Computed values

Heusler LiAg2In (Fm-3m); PBEsol (remark: not checked against measurements); λ$_{ep}$ 0.403; electron–phonon transport coupling parameter 0.409; logarithmic average phonon frequency ω$_{log}$ 7.37 meV
VIr$_3$ (Pm$\bar{3}$m, no. 221); r2SCAN (remark: not checked against measurements); λ$_{ep}$ 0.289; electron–phonon transport coupling parameter 0.308; logarithmic average phonon frequency ω$_{log}$ 18.8 meV